First-principles data

Crystal, Symmetry, observed, Functional, Computed band gap [eV]
V2Mn3Al, P-3m1, -, r²SCAN, 0.00
K₂HgZnH₄, "I4̄2m, #121", -, GW (G₀W₀@HSE06), 5.13
Th₃SbAs₃, "R3c, #161", -, HSE, 0.38
SrO, "P6₃/mmc, #194", SrO (Fm-3m): band gap = 6.0 eV, r²SCAN, 3.03